Q: What does r2SCAN+U give for SrLaMnTaO6 (Pc) (at 600 K)?
A: The ω at 50% κ<sub>ph</sub> accumulation (100 nm grains) is 55 cm-1 and the ω at 90% κ<sub>ph</sub> accumulation (100 nm grains) is 222 cm-1.

Q: What does DFT (r2SCAN) give for orthorhombic SrYO(BO<sub>3</sub>) (Pnma) (for T = 600 K)?
A: The ω at 50% κ<sub>ph</sub> accumulation (100 nm grains) is 75 cm-1 and the ω at 90% κ<sub>ph</sub> accumulation (100 nm grains) is 285 cm-1.

Q: What does r2SCAN+rVV10 give for tetragonal Mg<sub>2</sub>GeSe<sub>4</sub> (I-42m) (for T = 300 K)?
A: The ω at 50% κ<sub>ph</sub> accumulation (100 nm grains) is 45 cm-1 and the ω at 90% κ<sub>ph</sub> accumulation (100 nm grains) is 133 cm-1.

Task: estimate the r2SCAN+rVV10 result for orthorhombic RbGd<sub>2</sub>CuSe<sub>4</sub> (Cmcm) (for T = 300 K).
Answer: ω at 50% κ<sub>ph</sub> accumulation (100 nm grains) 45 cm-1 and ω at 90% κ<sub>ph</sub> accumulation (100 nm grains) 96 cm-1